compound & space group & system & functional & remark & result \\
\hline
SnPbAg$_{2}$Cl$_{6}$ & R3 & $\mathrm{Te_{Cl}}$ (site 1 of 2), 1 in 24 & PBEsol & - & lattice constant a 7.058 Å; lattice constant c 19.10 Å; mean distance from the doped site to its 4 nearest neighbours 2.790 Å; change in volume per atom 2.724 % \\
IrCaO$_{3}$ & P6$_{3}$22 & $\mathrm{Ga_{Ir}}$, 1 in 6 & LDA & - & density of states within about 0.4 eV of the Fermi level 0.465 states/eV per atom \\
Pd$_{3}$Pt$_{3}$Rh & R-3 & - & r²SCAN+SOC & - & density of states within about 0.4 eV of the Fermi level 1.487 states/eV per atom \\
NiCaAsN & P4/nmm & - & LDA & - & density of states within about 0.2 eV of the Fermi level 0.439 states/eV per atom \\
AlInPd$_{2}$ & - & (110) surface slab, about 9 Å thick, with Ga for the outermost Al & HSE06 & - & work function 4.6 eV \\
TaPt & P4/mmm & (110) surface, 13.8 Å film & BEEF-vdW & doubtful: it includes the strain energy of another functional's geometry & surface energy 2.6 J/m² \\
Y3AgIn5 & P31m & neutral In-on-Y antisite, 27-atom cell, from the pure elements & MACE-MPA-0 (machine-learned potential) & - & formation energy 1.8 eV \\
AgSbS & Pnma & - & HSE12s+SOC & - & computed band gap 0.8 eV \\
GaZr$_{3}$N$_{2}$ & P6$_{3}$/mmc & $\mathrm{Pb_{Ga}}$, 1 in 6 & PBEsol & - & substitution energy 0.4 eV \\
HgMgS$_{2}$ & Pna2$_{1}$ & (100)-oriented surface, 14.2 Å film & r2SCAN & - & ionization potential 6.3 eV \\
Ni3Si & Pm-3m & Ti substituting for Ni, 1 in 24 & HSE06 & - & density of states within about 0.4 eV of the Fermi level 0.333 states/eV per atom \\
Pt$_{2}$LuSi$_{2}$ & P4/nmm & $\mathrm{Sc_{Lu}}$, 1 in 8 & r²SCAN+SOC & - & substitution energy 0.3 eV \\
HfLa$_{2}$MgO$_{6}$ & R-3 & (11-20)-oriented surface, 8.6 Å film & BEEF-vdW & - & ionization potential 6.0 eV \\
MgCd3Se3Te & P3m1 & (11-20) surface, 6.5 Å film & r2SCAN & - & ionization potential 5.9 eV \\
MnAl5Cd & Ama2 & - & r2SCAN & - & density 4.500 g/cm³; mean distance to the nearest neighbour 2.514 Å; lattice constant a 8.611 Å; lattice constant b 6.692 Å; lattice constant c 7.743 Å; mean distance from Al to its 11 nearest neighbours 2.816 Å \\
Al$_{4}$InAg$_{3}$La$_{2}$ & P-4m2 & $\mathrm{Zn_{Ag}}$ (5-fold site), 1 in 12 & PBEsol & - & substitution energy -0.2 eV \\